transition-state theory on HSE06-D3(BJ)//r²SCAN+rVV10 gives the reaction SiH4(g) → SiH3* + H* (dissociative adsorption; SiH3 goes to the As atom and H to the Ga atom) at two bonded surface atoms (bare Ga and bare As) on (111)A-oriented GaAs with a clean 2×2 surface (surface cell area 1.66 nm²) (remark: r2SCAN+rVV10 missed its lab check on barriers; a higher saddle may lie on the way) a log10 of the rate of crossing the barrier in s⁻¹ (from the gas at 1 Torr, per free site, 400 °C) of -2.7, a log10 of the rate of crossing the barrier in s⁻¹ (from the gas at 1 Torr, per free site, 550 °C) of -1.8, a log10 of the rate of crossing the barrier in s⁻¹ (from the gas at 1 Torr, per free site, 700 °C) of -1.2, a log10 of the rate constant of crossing the barrier in s⁻¹ (from the adsorbed state, 400 °C) of 3.9, a log10 of the rate constant of crossing the barrier in s⁻¹ (from the adsorbed state, 550 °C) of 5.1 and a log10 of the rate constant of crossing the barrier in s⁻¹ (from the adsorbed state, 700 °C) of 5.9.
transition-state theory on ωB97M-V//r²SCAN+rVV10 predicts that the reaction SiHCl3(g) → SiHCl2* + Cl* (dissociative adsorption; SiHCl2 goes to the Ge atom and Cl to the Si atom) at the two atoms of one dimer (bare Si and bare Ge) on H-passivated Si$_{0.75}$Ge$_{0.25}$(001)-2×1, except at the reaction site, pseudomorphic to Si with −1.0% in-plane strain (surface cell area 2.36 nm²) (remark: r2SCAN+rVV10 missed its lab check on barriers; one random arrangement of the alloy) has a log10 of the rate of crossing the barrier in s⁻¹ (from the gas at 1 Torr, per free site, 400 °C) of 2.1, a log10 of the rate of crossing the barrier in s⁻¹ (from the gas at 1 Torr, per free site, 600 °C) of 1.9, a log10 of the rate of crossing the barrier in s⁻¹ (from the gas at 1 Torr, per free site, 800 °C) of 1.8, a log10 of the rate of crossing the barrier in s⁻¹ (from the gas at 1 Torr, per free site, 1000 °C) of 1.8, a log10 of the rate constant of crossing the barrier in s⁻¹ (from the adsorbed state, 400 °C) of 9.5 and a log10 of the rate constant of crossing the barrier in s⁻¹ (from the adsorbed state, 600 °C) of 10.0.